orthorhombic PdLi2Br5 (Cmcm) by r2SCAN+rVV10 => visible transmittance T_vis at a film thickness of 10 nm 62 %, hyperbolic spectral bandwidth Δ(ħω) 1.41 eV, mean interband ε″ (800–2500 nm) 1.4
orthorhombic Cu2Ir2Ce3Si4 (Immm), 193Ir Mössbauer spectrum by r2SCAN => isomeric shift of iridium referred to Ir metal 0.06 mm/s
monoclinic Au2RuY8 (C2/m) by r2SCAN => NN Y–Au separation 2.85 Å, NN Y–Ru separation 2.90 Å
orthorhombic Zn3AgRh2 (Cmmm) by r2SCAN => bulk modulus 163 GPa